We ran r²SCAN on CoMnFeTaO6 [R3] and found that its total magnetic moment per atom is 0.00 μB/atom.
When tetragonal LaRh<sub>2</sub>P<sub>2</sub> [P4/nmm] is calculated with r²SCAN, the incompressibility is 161 GPa.